First-principles data

[G0W0 from r²SCAN + r²SCAN relaxation energies] α-Ga2O3 (R-3c), interstitial As (remark: a lower state may be missing; the guest may have taken a host atom's site; an unsure finite-size correction; the host's gap may be too narrow; not converged with the cell's size; not checked against measurements): (3+/5+) defect level above the top of the valence band = 2.37 eV